First-principles data

1. shorted capacitor of polar (Pca21) Hf0.5Zr0.5O2 (001) on Ti-ended TiN(111) and under RuAl(110), 8 cation planes thick, ordered alloy, rock-salt TiN and CsCl-type RuAl strained to fit the film, abrupt single-domain model, polarization counted from cubic fluorite: TASK on r2SCAN+rVV10 geometries (remark: not checked against measurements; such voltages were far off in lab checks, mostly with the wrong sign) built-in voltage (ΦBn,top − ΦBn,bottom)/q at D = 0 1.16 V
2. reaction ZrCp2Cl* → ZrCpCl* + (Cp)* on Al-terminated D023-ZrAl3(110): rev-vdW-DF2 (remark: the barrier may be far too high, as the path may not begin at the reactant's lowest pose) Zr-C bond length in the transition state (breaking bond) 3.18 Å, ν_imag of the transition state (magnitude, slab frozen) 45 1/cm, Bader charge on the adsorbate in the transition state (net) -0.62 e, ZPE difference between transition state and initial state -0.08 eV
3. Si-O bond cleavage in Si(CF3)(OH)2-OSiH3 by OH⁻ in water (cluster model of a low-k film or silane monolayer), 3 added explicit waters, c(etchant) = 1 mol/L, along the associative path: r2SCAN-D4/SMD//B3LYP-D4 (remark: this method missed its lab check; the change with temperature is unreliable) common logarithm of the transition-state theory (TST) rate per bond per second in 1 molar etchant at 80 °C 5.5
4. zinc-blende Si0.5Ge0.5, iron replacing silicon, an ordered alloy, charge -2, spin 2, about Td symmetry, nucleus: Si with 4 Ge at 2.38 to 2.40 Å, 3.94 Å from the atom with the most spin, mean of 12 alike: r2SCAN on HSE06 geometries local spin population from Voronoi analysis 0.029 electrons